DFT results

1. SrFe9Si5 (P63/mmc, no. 194): DFT-PBE magnetic moment per atom 0.9 μB/atom
2. nickel chromite (Fd-3m, no. 227): DFT (LDA) magnetic moment per atom 0.6 μB/atom [experimental value: saturation moment per atom 0.043 μB (spinel)]